First-principles data

According to r²SCAN with semicore states, an O atom (bonded to 1 In, 2 Ga and 1 Zn at 1.98 to 2.45 Å) in a-In–Ga–Zn–O with cation ratio In:Ga:Zn = 2:3:1 (pristine, quenched model 6) (remark: such values missed their lab check; a learned potential made the glass) has a ¹⁷O quadrupolar coupling constant C_Q of -1.49 MHz. According to RPBE on rescaled r²SCAN geometries, one Br atom captured by the C monovacancy in WC (P-6m2) (remark: not checked against measurements; the small cell strains the interstitial, raising its energy) has a log10 of the vacancy concentration per host atom required to trap 50% of the Br at 100 °C of -94.7, a log10 of the vacancy concentration per host atom required to trap 50% of the Br at 400 °C of -52.2 and a log10 of the vacancy concentration per host atom required to trap 50% of the Br at 800 °C of -32.5. At the ωB97M-V//ωB97X-D3(BJ) level, the gas-phase dissociative electron attachment e⁻ + PtCpMe3 → PtMe3 + Cp⁻ (remark: not checked against measurements) shows a thermochemical threshold at 0 K of 1.46 eV. At the r²SCAN (VASP) level, O substituting for C at an intrinsic stacking fault (ISF) on (111) in C (Fd-3m) (charge state 0) shows a μ(O) at the nearest site to the fault plane of 0.17 μB. According to PBEsol on rescaled r²SCAN geometries, one additional Cl atom incorporated in an amorphous Ta75Si25 matrix (in one cell, at the highest saddle of the easiest endless path, with nearby atoms Ta 2.31, Si 2.52, Ta 2.54, Ta 2.68, Ta 2.71 Å away, without zero-point energy) (remark: not checked against measurements; for H in metallic glasses such barriers are mostly above the measured ones; a learned potential made the glass) has an energy barrier to permeation per permeating atom measured from gas-phase Cl2 of 3.00 eV. According to rev-vdW-DF2, PH3 on Al/Cu-terminated θ-CuAl2(101) (remark: this method missed its lab check on binding energies) has a harmonic ΔG_ads at 200 °C, 10 Pa of 0.55 eV, a harmonic ΔG_ads at 300 °C, 10 Pa of 0.77 eV and a harmonic ΔG_ads at 400 °C, 10 Pa of 0.99 eV. According to HSE06 ΔSCF on r²SCAN+rVV10 geometries, a C atom (bonded to 3 H and N; C-N 1.49 Å; one of 7 alike) of intact adsorbed Sn(NMe2)4 on clean β-Si3N4(0001) surface (θ = 0.67 nm⁻²) (remark: not checked against measurements; the surface is metastable, as it has a lower form) has a C 1s CLS w.r.t. C coordinated to 3 H and 1 N in a free Sn(NMe2)4 molecule of 0.57 eV. At the r2SCAN level, a Ga atom (bonded to 4 O; 2.33 Å from the defect) at interstitial H (charge -1; as a hydroxyl; nearest metals Ga at 2.3 Å, Ga at 2.4 Å, Ga at 2.4 Å, Zn at 2.7 Å and Ga at 3.1 Å) in amorphous Ga-Zn oxide (Ga:Zn = 5:1) (remark: such values missed their lab check; a learned potential made the glass; metals trap two of the electrons; includes a lasting rearrangement of the glass; the sign means little, as η is near 1) shows a ⁷¹Ga quadrupolar coupling constant C_Q of -37.3 MHz and a quadrupole asymmetry parameter η of 0.98. According to PBE0-D3(BJ)//ωB97X-D3(BJ), Rh(CH2CHCH2)(CO)2 + SiHCl3 → RhH(CH2CHCH2)(SiCl3)(CO)2 (gas phase, oxidative addition) (remark: the same calculation in ωB97M-V missed its lab check on activation energies) has an enthalpy barrier at 298 K with respect to the free reactants on the singlet potential energy surface of -4.7 kJ/mol. According to r²SCAN on HSE06 geometries, N on O's site next to Ti on Mg's site in MgO (Fm-3m) (charge 0, spin 1/2, about C4v symmetry, nucleus: O with 6 Mg at 2.09 to 2.10 Å, 4.71 Å from the atom with the most spin, mean of 8 alike) has a ¹⁷O quadrupole coupling constant of 0.05 MHz and a net spin within the atom's Voronoi cell of 0.001 electrons. At the RPBE ΔSCF on r²SCAN+rVV10 geometries level, a Si atom (bonded to C and 3 Cl) of intact adsorbed SiMeCl3 on bare Mo(110) surface (θ = 0.89 nm⁻²) (remark: its lab check passed, but had no case like this; at best metastable, as a reacted form is lower) shows a BE(Si 2p3/2) relative to the Fermi edge with single-line experimental calibration of 102.79 eV. At the r²SCAN+rVV10//rev-vdW-DF2 level, the reaction Si2Cl6* → 2 SiCl3* on Si-terminated PtSi(011) (axes b < a < c) precovered with 5.7 Cl per nm² (slab area 1.58 × 10⁻¹⁴ cm² per cell) (remark: the same calculation in rev-vdW-DF2 missed its lab check on clean surfaces' barriers; the surface itself rearranges; the layer rearranges into a higher form than its reference, and a lower one may exist; a lower path, on which other bonds change too, may exist) shows a barrier height from the adsorbed reactant to the transition state of 3.99 eV. According to HSE06, Be on Ga's site next to a vacancy of O in β-Ga2O3 (C2/m) (in its lowest form at each charge) (remark: not checked against measurements) has a defect relaxation volume in charge state +1 at E_F = E_VBM of -4.8 Å³, a relaxation volume ΔV_rel of the +1 charge state, Fermi energy at the conduction band edge of 2.6 Å³, a sensitivity of the defect formation energy to biaxial tensile strain in the (001) plane, charge state +1, electron chemical potential at the VBM of 166 meV/% and a linear coefficient of E_f(ε) for uniaxial stress in the [100] direction, ε > 0 in tension, charge state +1, ε_F at the VBM of 73 meV/%. At the RPBE ΔSCF on r²SCAN+rVV10 geometries level, a surface Au atom (bonded to 9 Au, and to Mo of the adsorbate; level with the adsorbate-free surface's top heavy atom; Au-Au 2.82 to 2.97 Å, Au-adsorbate Mo 3.12 Å) beside the adsorbed product of the step MoCl5 → MoCl4* + Cl* on bare Au(111) (coverage 0.86 per nm²) (remark: its lab check passed, but had no case like this; the real surface's full reconstruction is left out; the product may have lower forms) shows a BE(Au 4f7/2) relative to the Fermi edge with single-line experimental calibration of 83.71 eV and an Au 4f7/2 CLS relative to the substrate component of -0.24 eV. At the LC-ωPBE-D3(BJ)/SMD//B3LYP-D4 level, the aqueous cleavage of the Si-H bond of SiH(CH3)2-H (a cluster model of hydrogen-rich SiC or SiCO) by water (3 additional explicit water molecules, pure water, direct pathway without an adduct) (remark: this method missed its lab check; the change with temperature is unreliable) shows a log₁₀(k_TST/s⁻¹) per bond (pure H₂O, 80 °C) of -10.3 and a log₁₀(k_TST/s⁻¹) per bond (pure H₂O, 160 °C) of -7.5. At the r2SCAN level, an O atom (bonded to 2 Ga and 2 Zn; to 2 Ga and 1 Zn without the defect; 1.59 Å from the defect) at an O vacancy (charge +2; the missing O was bonded to 3 Ga; nearest metals Ga at 1.8 Å, Ga at 1.8 Å, Ga at 2.3 Å, Zn at 3.3 Å and Zn at 3.4 Å) in amorphous GaZnO_x (Ga/Zn = 1/1) (remark: not checked against measurements; a learned potential made the glass; includes a lasting rearrangement of the glass; without the cell's charged background, about 0.2 eV higher per unit of positive charge; with the core hole its sign may differ) shows an initial-state ΔBE(O 1s) vs. the O mean in the defect-free film of 0.84 eV and an initial-state O 1s core-level binding energy shift relative to the same atom in the defect-free structure of 0.66 eV. At the r2SCAN level, an O atom (bonded to 1 In, 1 Ga and 1 Zn; 2.82 Å from the defect) at an O vacancy (charge 0; the missing O was bonded to 2 Ga and 1 Zn; nearest metals Zn at 1.5 Å, Ga at 1.8 Å, Ga at 2.1 Å, Zn at 3.1 Å and Zn at 3.3 Å) in a-In–Ga–Zn–O with cation ratio In:Ga:Zn = 1:1:2 (remark: such values missed their lab check; a learned potential made the glass; includes a lasting rearrangement of the glass) shows a ¹⁷O quadrupolar coupling constant C_Q of 5.69 MHz and a quadrupole asymmetry parameter η of 0.56. According to PBEsol on r²SCAN geometries, Ag at the N position in TaN (P-62m, #189) (remark: not checked against measurements; may not be converged with the cell's size) has a solution energy of Ag relative to bulk Ag and N2 of 10.17 eV. At the ωB97X-D3(BJ) level, the transition state for the gas-phase protolysis reaction GeH3F + HF → GeH2F2 + H2 (on the S = 0 spin surface) shows an incipient H–H bond length of 0.94 angstrom and a Mayer bond order for the newly forming hydrogen–hydrogen bond of 0.50. At the RPBE//rev-vdW-DF2 level, the reaction SiH4* + F* → SiH3* + HF* on Si-terminated Mo3Si(110) precovered with 17.7 F per nm² (slab area 1.35 × 10⁻¹⁴ cm² per cell) (remark: the surface itself rearranges; the layer rearranges into a higher form than its reference, and a lower one may exist; only an estimate, as no saddle converged) shows a transition-state energy relative to the separately adsorbed products of 1.20 eV. According to HISS, vanadium (V, which isn't a vacancy) on Y's site in cubic Y2O3 (Ia-3) (on the Y site with 6 O neighbours at a mean 2.28 Å, net spin 0 μB at charge +2 and 1 μB at charge +1) (remark: such values missed their lab check) has an E_rel (q = +2, from the q = +1 geometry) of 1.40 eV, a Huang–Rhys factor in charge state +2, starting from the geometry of charge state +1 of 36, an effective phonon energy ħΩ in charge state +2, along the +2/+1 configuration coordinate of 35 meV, an E_rel (q = +1, from the q = +2 geometry) of 1.57 eV, a Huang–Rhys factor in charge state +1, starting from the geometry of charge state +2 of 50 and an effective phonon energy ħΩ in charge state +1, along the +2/+1 configuration coordinate of 28 meV. At the RPBE//rev-vdW-DF2 level, Al(CH3CH(CH2)CH3)2Br adsorbed on Al-terminated D023-ZrAl3(110) (remark: the same calculation in rev-vdW-DF2 missed its lab check; some starts fell apart, so it may be short-lived) shows an adsorption energy (negative values indicate binding) of -0.21 eV and an E_form using solid Al and HBr, CH4 and H2 gases as references of 5.03 eV. At the HSE06 level, Ga vacancy near the pseudomorphic Al0.5Ga0.5N/GaN(0001) interface (d = 6.2 Å into GaN from interface 1, the (0001) (Ga-polar) face of GaN against Al0.5Ga0.5N, 4-fold N coordination, Fermi level at the GaN valence-band maximum, vs. α-Ga) (remark: one site in one model; a broken-symmetry spin state; a hybrid's energy for a metal is a doubtful reference; not checked against measurements) shows a ΔH_f (q = +1) of 7.14 eV. According to HISS, a vacancy of O in ZrSiO4 (I41/amd) (net spin 0 μB at charge +2 and 1 μB at charge +1) (remark: one charge is never the lowest (negative U); other motions may carry the capture; one vibration describes it poorly; such barriers missed their lab check, and real ones can be far lower) has a ΔE_b for e⁻ capture (Marcus), initial charge state +2 of 0.05 eV.